compound & symmetry & case & theory & remark & result \\
\hline
RuO$_2$ & Pa$\bar{3}$ & Rh dopant on a Ru site (Rh$_\text{Ru}$), 1 in every 8 substituted & optB88-vdW & doubtful: it includes the strain energy of another functional's geometry & energy of substitution 0.44 eV \\
BaP$_2$O$_4$H$_4$ & Ccce & F dopant on an O site (F$_\text{O}$), 1 in every 16 substituted & r2SCAN+D3(BJ) & - & lattice parameter a 6.214 angstrom; b-axis lattice constant 15.33 angstrom; lattice constant c 6.162 angstrom; avg. dopant–NN distance 2.375 angstrom; relative change in volume per atom 1.239 % \\
Nb$_8$Ir & I4/mmm & (110) facet, 20.5 Å thick & r2SCAN & - & mean NN distance 2.785 angstrom; slab thickness between the outermost nuclei 18.27 angstrom; shortest interatomic distance 2.733 angstrom \\
Y$_2$RhPd & Fm$\bar{3}$m & - & HSE06 & - & theoretical energy band gap 0.00 eV \\
Ta$_2$VFe & P4/mmm & (110) facet, 6.5 Å thick & r2SCAN & - & average DOS within approximately ±0.2 eV of the Fermi level 0.881 states/eV per atom; electron spin polarization in an energy window around E$_F$ -22.31 %; largest on-site spin moment 1.756 Bohr magnetons \\
chalcopyrite AgTlS$_2$ & - & - & PET-MAD-S 1.6 (machine-learned potential) & - & modulus of rigidity (Hill average) 12.61 GPa; Young's modulus (Voigt–Reuss–Hill average) 35.03 GPa; single-crystal elastic constant C11 60.64 GPa; single-crystal elastic constant C12 48.67 GPa; single-crystal elastic constant C13 48.82 GPa; single-crystal elastic constant C33 61.20 GPa \\
SrPdIn & P$\bar{6}$m2 & neutral Pd vacancy defect (Vac$_\text{Pd}$), 36-atom cell, chemical potentials of the pure elements & r2SCAN & doubtful & formation energy 1.35 eV \\
Nb$_2$CSb & R$\bar{3}$m & (11$\bar{2}$0) facet, 9.8 Å thick & r2SCAN & - & surface energy 1.91 J m-2 \\